According to r²SCAN on HSE06 geometries, Ta replacing Hf adjacent to Sc replacing Hf in monoclinic hafnium oxide (charge +1, spin 1/2, about C1 symmetry, nucleus: Sc with 7 O at 2.05 to 2.31 Å, part of the defect, 2.19 Å from the atom with the most spin) (remark: not checked against measurements) has a ⁴⁵Sc quadrupolar coupling constant CQ of -13.1 MHz.
According to r²SCAN on HSE06 geometries, Sc replacing Hf adjacent to Sc replacing Hf in HZO [Pc, No. 7] (polar orthorhombic phase, Hf and Zr in alternate (001) planes, charge -1, spin 1/2, about C1 symmetry, nucleus: Sc with 7 O at 2.11 to 2.31 Å, part of the defect, 2.15 Å from the atom with the most spin) (remark: not checked against measurements; this charge is never the stable one; the sign means little, as η is near 1) has a ⁴⁵Sc quadrupolar coupling constant CQ of -9.64 MHz.